{"formula": "Al2Se5", "sg": "I4/m", "xc": "PET-OMAD-S (machine-learned potential)", "remark": "without LO-TO splitting", "highest zone-center phonon [cm-1]": 392}
{"formula": "Mo₂NiGa", "sg": "F-43m", "case": "on the lattice of Fe2NiGa", "xc": "DFT-r2SCAN", "computed band gap [eV]": 0.00}
{"formula": "HfPd₆Zn", "sg": "P4/mmm", "xc": "DFT-PBEsol", "remark": "without LO-TO splitting", "highest zone-center phonon [cm-1]": 216}
{"formula": "NbCoSi", "sg": "P-62m", "xc": "MACE-MPA-0 (machine-learned potential)", "remark": "without LO-TO splitting", "highest zone-center phonon [cm-1]": 412}
{"formula": "BaHBrCl", "sg": "Pm", "case": "+0.5% biaxial strain in the (001) plane", "xc": "DFT-HSE06", "computed band gap [eV]": 6.29}
{"formula": "Ga₂TeSe", "sg": "P-6m2", "case": "-2.4% uniaxial strain along [11-20]", "xc": "HSE06+D3", "lowest optical phonon at the zone centre (negative if imaginary) [cm⁻¹]": 18.18}
{"formula": "zinc blende BeO", "xc": "DFT-r2SCAN", "highest zone-centre vibration of the computed cell [cm⁻¹]": 925.7}
{"formula": "ScRhSe", "sg": "F-43m", "xc": "MACE-MPA-0 (machine-learned potential)", "formation energy [eV/atom]": -0.99}
{"formula": "MgHf3N4", "sg": "Pm-3m", "xc": "HSE12s", "density of states within about 0.2 eV of the Fermi level [states/eV per atom]": 0.128, "shear modulus (Hill average) [GPa]": 193.1, "Young's modulus (Hill average) [GPa]": 467.6, "elastic constant C11 [GPa]": 536.7, "elastic constant C12 [GPa]": 136.0, "elastic constant C44 [GPa]": 188.4}
{"formula": "Ti₃In", "sg": "P4/mmm", "xc": "DFT-r2SCAN", "resistivity from phonons at 300 K (in the basal plane) [μΩ cm]": 31.59, "resistivity from phonons at 300 K (along c) [μΩ cm]": 51.39, "electron-phonon coupling constant λ": 0.466, "electrons' mean free path at 300 K [nm]": 4.377}
{"formula": "K₂AuH", "sg": "R-3m", "xc": "WC", "electron effective mass [m_e]": 0.39}
{"formula": "TaRhCoZn", "sg": "I-4m2", "xc": "DFT-HSE06", "lowest optical phonon at the zone centre (negative if imaginary) [cm⁻¹]": 144.6}
{"formula": "NaN₃", "sg": "P4/mmm", "xc": "DFT (LDA)", "formation energy [eV/atom]": -0.29, "lab value": "NaN3 (R-3m): formation enthalpy 21.7 kJ/mol (298.15 K)"}
{"formula": "MgCdZnSe₂S", "sg": "C2", "xc": "r2SCAN+D4", "hole mass (harmonic mean over directions) [m_e]": 0.426}
{"formula": "antiperovskite La₃InC", "xc": "SevenNet-0 (machine-learned potential)", "volume [Å³/atom]": 28.8}
{"formula": "SnGeSe₄", "sg": "C2/m", "case": "+1.5% biaxial strain in the (100) plane, other dimensions held", "xc": "optB88-vdW", "computed band gap [eV]": 0.00}
{"formula": "MgCaO₂", "sg": "R-3m", "xc": "EV93", "mean electronic relative permittivity": 3.486, "long-wavelength refractive index (mean over directions)": 1.867, "birefringence (extraordinary less ordinary index)": -0.002}
{"formula": "LiNaMoO4", "sg": "I-4", "xc": "r2SCAN+D3(BJ)", "formation energy [eV/atom]": -2.21}
{"formula": "TaNb₅", "sg": "Cmmm", "xc": "DFT-PBEsol", "density of states within about 0.2 eV of the Fermi level [states/eV per atom]": 1.438, "shear modulus (Hill average) [GPa]": 38.45, "Young's modulus (Hill average) [GPa]": 108.0, "Poisson's ratio (Hill average)": 0.404, "longitudinal speed of sound in a polycrystal [km/s]": 4.840, "transverse speed of sound in a polycrystal [km/s]": 1.943}
{"formula": "LiLu₂RuO₆", "sg": "P2₁/c", "xc": "DFT-r2SCAN", "remark": "doubtful", "electron effective mass [m_e]": 1.04}
{"formula": "SrAuIn₂Ge", "sg": "I4mm", "xc": "DFT-r2SCAN", "density of states within about 0.2 eV of the Fermi level [states/eV per atom]": 0.235, "Drude plasma energy (mean over directions) [eV]": 4.433, "Drude plasma energy (in the basal plane) [eV]": 5.057, "Drude plasma energy (along c) [eV]": 2.795, "resistivity times mean free path, ρλ (mean over directions) [10⁻¹⁶ Ω m²]": 23.74, "resistivity times mean free path, ρλ (in the basal plane) [10⁻¹⁶ Ω m²]": 18.44}
{"formula": "WMo₅Al₂", "sg": "P-4m2", "xc": "DFT-PBEsol", "remark": "without LO-TO splitting", "highest zone-center phonon [cm-1]": 355}
{"formula": "Ta₂GeSi₃", "sg": "P4/nmm", "xc": "TM", "volume [Å³/atom]": 14.7}
{"formula": "Hf₂Sn", "sg": "I4/mcm", "xc": "HSE12s", "volume [Å³/atom]": 22.2}
{"formula": "HfCo₂Ag", "sg": "P4/mmm", "case": "on the lattice of HfCo2Cu", "xc": "rVV10", "magnetic moment [μB/atom]": 0.19}
{"formula": "BaSrGa2", "sg": "P4/mmm", "xc": "DFT-PBEsol", "bulk modulus [GPa]": 31}
{"formula": "ScPtP", "sg": "F-43m", "xc": "MACE-MPA-0 (machine-learned potential)", "longitudinal speed of sound in a polycrystal [km/s]": 4.846, "transverse speed of sound in a polycrystal [km/s]": 2.111, "elastic Debye temperature [K]": 271.7}
{"formula": "MgTeO₄", "sg": "I-4", "xc": "AFQMC", "cohesive energy [eV/atom]": 4.042}
{"formula": "Sn2Cd2SSe3", "sg": "R3m", "xc": "AM05", "remark": "doubtful: it includes the strain energy of another functional's geometry", "formation energy [eV/atom]": -0.48}
{"formula": "YLaAl₄", "sg": "F-43m", "case": "on the lattice of YScAl4", "xc": "DFT-r2SCAN", "remark": "without LO-TO splitting", "highest zone-center phonon [cm-1]": 427}
{"formula": "SnGe₂Si₅", "sg": "Pmm2", "case": "-3.6% biaxial strain in the (100) plane", "xc": "GFN1-xTB (tight binding)", "volume [Å³/atom]": 22.8}
{"formula": "K₂BeGeCl₆", "sg": "R3", "xc": "DFT-r2SCAN", "electron effective mass [m_e]": 1.09}